Formula & Symmetry & System & Functional & Remark & Result \\
\hline
Hf2TiN3 & Immm, no. 71 & - & PBE & - & lattice constant a 3.158 Å; b 4.454 Å; c 9.453 Å; mass per unit volume 11.16 g/cm^3; average nearest-neighbour interatomic distance 2.218 Å; shortest center-to-vertex distance in the Hf coordination polyhedron 2.213 Å \\
Fe5Co2Pd2Ni & Amm2, no. 38 & +1% uniaxial strain along [100] & MACE-MPA-0 (machine-learned potential) & - & V/N 12.7 Å³ per atom \\
ZrSnSe4 & Imma, no. 74 & - & MACE-MPA-0 (machine-learned potential) & - & bulk modulus 25 GPa \\
SnSi3CGe3 & Pm, no. 6 & +3% biaxial strain in the (001) plane & SCAN & - & electronic DOS in a window of about ±0.2 eV centered on the Fermi energy 0.114 states/eV per atom \\
IrCo2NiPt4 & P4/mmm, no. 123 & - & r2SCAN & - & calculated band gap 0.00 eV \\
AuCuSn2 & P-3m1, no. 164 & +1.5% uniaxial strain along [1-100], other dimensions held & PET-OMAD-S (machine-learned potential) & - & strain energy per atom 1.536 meV per atom; tension-positive uniaxial stress 1.600 GPa \\
Ba8Sb4OH2 & I4/mmm, no. 139 & - & PBEsol & - & electron band mass 0.16 m0 \\
LuScTa2O8 & P2, no. 3 & -2.25% biaxial strain in the (001) plane, other dimensions held & MACE-MPA-0+D3(BJ) (machine-learned potential) & - & strain energy per atom 14.41 meV per atom; average in-plane normal stress (+ tensile, − compressive) -8.802 GPa \\
CdZn2Te3 & C2221, no. 20 & +0.75% biaxial strain in the (100) plane & revPBE+D3 & - & calculated band gap 1.16 eV \\
L12 YAl3 & Pm-3m, no. 221 & - & PBEsol & - & V/N 18.8 Å³ per atom \\
InGa2Sb3 & Cm, no. 8 & - & PBE & - & mass per unit volume 5.333 g/cm^3; average nearest-neighbour interatomic distance 2.720 Å; lattice constant a 16.70 Å; b 4.485 Å; c 10.71 Å; lattice parameter β (conventional cell) 105.9 ° \\
AuReO4 & I41/a & - & PBE & - & ΔHf -1.01 eV/atom \\
BiSb3S6 & - & nanosheet & PBE & - & calculated min. direct gap 1.568 eV \\
Sc2AuCdGe2 & Pmm2, no. 25 & - & MACE-MPA-0 (machine-learned potential) & - & V/N 19.6 Å³ per atom \\
Fe2CuSb & I-42m & - & PBE & - & total magnetic moment per atom 1.20 μB/atom \\
HfZr3S8 & P-42m, no. 111 & - & PBE & - & V/N 20.6 Å³ per atom \\
CaZnGeAs2 & P-6m2, no. 187 & - & r²SCAN+rVV10 & - & calculated band gap 0.00 eV \\
GaS & R-3m, no. 166 & +1.2% biaxial strain in the (0001) plane & PBE+D3(BJ) & - & hole effective mass mh* harmonically averaged over directions 0.344 m0; strain energy per atom 2.208 meV per atom; average in-plane normal stress (+ tensile, − compressive) 1.486 GPa \\
Li2FeO2 & P-3m1 & on the lattice of Li2MnO2 & PBE & - & total magnetic moment per atom 0.80 μB/atom \\
Ca3ZnCu2O6 & P2/m & - & r2SCAN & - & V/N 11.8 Å³ per atom \\
ZrTa2Nb3N6 & C2/m, no. 12 & - & PBE & doubtful: the cell's symmetry or starting geometry may have kept it from a lower structure & V/N 11.0 Å³ per atom \\
SnSi5C6 & P3m1, no. 156 & - & PBEsol & - & c13 62.43 GPa; c33 498.7 GPa; c44 130.8 GPa \\
Al4P3As & Amm2, no. 38 & - & PBE0 & - & calculated min. direct gap 2.804 eV \\
RuNbN2 & P4/mmm, no. 123 & at 9 GPa & PBE & - & electronic DOS in a window of about ±0.2 eV centered on the Fermi energy 0.506 states/eV per atom; ⟨vF⟩ 4.145 10⁵ m/s \\